| Crystal | Space group | System | Functional | Remark | Result |
|---|---|---|---|---|---|
| Bi$_{5}$Ga$_{6}$Sb | No. 25 | uniaxial strain ε = +0.8% along [100] | DFT (r2SCAN) | - | DOS within ~0.4 eV of E$_{F}$ 0.075 states/eV per atom; strain energy 0.303 meV per atom; uniaxial stress σ (positive in tension) 0.465 GPa |
| TaNbSe5 | Cmcm | - | DFT (PBE) | - | DOS within ~0.4 eV of E$_{F}$ 0.529 states/eV per atom |
| Ruddlesden-Popper Mo$_{2}$O$_{7}$Sr$_{3}$ | No. 139 | +2% biaxial strain parallel to (001) | WC | - | DOS within ~0.4 eV of E$_{F}$ 0.357 states/eV per atom |
| O$_{2}$W | No. 14 | - | DFT (PBEsol) | - | DOS within ~0.4 eV of E$_{F}$ 0.212 states/eV per atom |
| Bi$_{2}$Cu$_{2}$MgO$_{8}$Sr$_{2}$ | No. 139 | - | PBE+D3(BJ) | doubtful | DOS within ~0.4 eV of E$_{F}$ 0.165 states/eV per atom |
| PtSi5C5Sn | P3m1 | - | DFT (PBE) | - | DOS within ~0.4 eV of E$_{F}$ 0.110 states/eV per atom |
| MoSnS3Se | P3m1 | - | TPSS | - | DOS within ~0.4 eV of E$_{F}$ 0.169 states/eV per atom |
| AuB$_{4}$C$_{4}$Li$_{3}$ | No. 10 | - | DFT-LDA | - | DOS within ~0.4 eV of E$_{F}$ 0.079 states/eV per atom |
| WMoAl10 | P312 | at 4 GPa | DFT (PBEsol) | - | DOS within ~0.4 eV of E$_{F}$ 0.184 states/eV per atom |
| C$_{2}$GeSi$_{11}$ | No. 160 | +1.2% biaxial strain parallel to (0001) | GFN1-xTB (tight binding) | - | DOS within ~0.4 eV of E$_{F}$ 0.113 states/eV per atom |
| GeRuSe$_{4}$ | No. 65 | - | DFT (PBEsol) | - | DOS within ~0.4 eV of E$_{F}$ 0.854 states/eV per atom |
| Co$_{5}$Pd | No. 164 | uniaxial strain ε = -0.8% along [1$\bar{1}$00] | DFT (PBEsol) | - | DOS within ~0.4 eV of E$_{F}$ 0.964 states/eV per atom; spin polarisation of the electronic states near the Fermi level -50.81 %; max. atomic spin moment m$_{s}$ 1.801 μ_B; strain energy 0.668 meV per atom; uniaxial stress σ (positive in tension) -2.394 GPa |
| C$_{6}$Hf$_{2}$NbTi$_{3}$ | No. 12 | -3.6% (001) biaxial strain, out-of-plane dimension fixed | WC | - | DOS within ~0.4 eV of E$_{F}$ 0.209 states/eV per atom |
| B$_{3}$Ga$_{2}$P$_{6}$Sc | No. 156 | cell parameters taken from Ga$_{2}$AlB$_{3}$P$_{6}$ | vdW-DF-C09 | - | DOS within ~0.4 eV of E$_{F}$ 0.341 states/eV per atom |
| F$_{5}$O$_{7}$V$_{6}$ | No. 38 | Amm2 ordering, 62% unlike pairs | DFT (r2SCAN) | - | DOS within ~0.4 eV of E$_{F}$ 0.364 states/eV per atom; spin polarisation of the electronic states near the Fermi level 100 %; max. atomic spin moment m$_{s}$ 1.620 μ_B |
| Ir$_{3}$O$_{8}$Ti | No. 10 | - | DFT-LDA | - | DOS within ~0.4 eV of E$_{F}$ 0.395 states/eV per atom |
| KEuPd5Cu5 | Cmm2 | - | DFT (r2SCAN) | doubtful | DOS within ~0.4 eV of E$_{F}$ 0.624 states/eV per atom; spin polarisation of the electronic states near the Fermi level 53.36 % |
| CoIr$_{7}$Ti$_{4}$ | No. 12 | - | DFT (PBEsol) | - | DOS within ~0.4 eV of E$_{F}$ 1.233 states/eV per atom |
| C$_{12}$Zn | No. 191 | cell parameters taken from LiC$_{12}$ | DFT (r2SCAN) | - | DOS within ~0.4 eV of E$_{F}$ 0.153 states/eV per atom |
| AlHf$_{2}$N$_{3}$Ti$_{2}$ | No. 164 | P = 16 GPa | LDA (VWN) | - | DOS within ~0.4 eV of E$_{F}$ 0.263 states/eV per atom |
| Al$_{5}$GaN$_{5}$P | No. 156 | - | DFT (PBE) | - | DOS within ~0.4 eV of E$_{F}$ 0.088 states/eV per atom |
| NbSi$_{8}$TaW$_{2}$ | No. 35 | Cmm2 ordering, 25% unlike pairs | DFT (PBEsol) | - | DOS within ~0.4 eV of E$_{F}$ 0.241 states/eV per atom; energy per atom referenced to the Cmm2-ordered phase with 50% unlike pairs 4.646 meV per atom |
| MoS$_{8}$TaW$_{2}$ | No. 156 | - | PBE+D3(BJ) | doubtful | DOS within ~0.4 eV of E$_{F}$ 0.173 states/eV per atom |
| Ge$_{6}$Mn$_{3}$Nb$_{3}$Y | No. 183 | -0.8% biaxial strain parallel to (0001) | DFT (r2SCAN) | - | DOS within ~0.4 eV of E$_{F}$ 0.466 states/eV per atom; spin polarisation of the electronic states near the Fermi level 3.32 %; max. atomic spin moment m$_{s}$ 2.527 μ_B |
| NiSi | No. 123 | - | DFT (PBEsol) | - | DOS within ~0.4 eV of E$_{F}$ 0.326 states/eV per atom |
| S$_{7}$SeSn$_{3}$V | No. 156 | - | DFT (PBEsol) | - | DOS within ~0.4 eV of E$_{F}$ 0.296 states/eV per atom; spin polarisation of the electronic states near the Fermi level 70.38 %; max. atomic spin moment m$_{s}$ 1.582 μ_B |
| cubic Cr$_{2}$CuO$_{4}$ | - | - | DFT (PBE) | doubtful | DOS within ~0.4 eV of E$_{F}$ 0.505 states/eV per atom; spin polarisation of the electronic states near the Fermi level 98.75 % |
| Ni$_{6}$Si$_{6}$Zr | No. 191 | uniaxial strain ε = +0.75% along [0001] | DFT (r2SCAN) | - | DOS within ~0.4 eV of E$_{F}$ 0.544 states/eV per atom; strain energy 0.889 meV per atom; uniaxial stress σ (positive in tension) 3.027 GPa |
| Ge$_{6}$Hf$_{4}$Ni$_{7}$ | No. 229 | +4.5% biaxial strain parallel to (001) | DFT (r2SCAN) | - | DOS within ~0.4 eV of E$_{F}$ 0.667 states/eV per atom; strain energy 38.14 meV per atom; average of the two in-plane principal stresses (tension taken as positive) 9.318 GPa |
| Fe$_{2}$SiSn | No. 187 | - | DFT (PBEsol) | - | DOS within ~0.4 eV of E$_{F}$ 0.912 states/eV per atom; spin polarisation of the electronic states near the Fermi level -57.70 %; max. atomic spin moment m$_{s}$ 1.188 μ_B |
| NbO$_{8}$TaV$_{2}$ | No. 21 | -4.5% biaxial strain parallel to (001) | DFT (PBE) | - | DOS within ~0.4 eV of E$_{F}$ 0.490 states/eV per atom; spin polarisation of the electronic states near the Fermi level 88.28 %; max. atomic spin moment m$_{s}$ 1.705 μ_B; strain energy 29.79 meV per atom; average of the two in-plane principal stresses (tension taken as positive) -8.165 GPa |
| hexagonal CuMgO2 | P-6m2 | P3m1 order with 50% unlike pairs | DFT-LDA | - | DOS within ~0.4 eV of E$_{F}$ 0.406 states/eV per atom; energy per atom referenced to the P3m1-ordered phase with 25% unlike pairs -113.8 meV per atom |